Simulation summary

X2-Y2SiO5, point defect Si_i, in the growth that favours it most by r²SCAN with HSE06 band edges => formation energy ΔEf with the Fermi level at the center of the bandgap 2.04 eV
coesite (SiO2) (space group C2/c), interstitial H, in the growth that favours it most by r²SCAN with HSE06 band edges => formation energy ΔEf with the Fermi level at the center of the bandgap 1.78 eV